{"compound": "InBi (indium bismuthide)", "space_group": "No. 225", "method": "PBE+SOC", "density of states within about 0.2 eV of the Fermi level [states/eV per atom]": 0.470, "mean Fermi velocity [10⁵ m/s]": 11.64}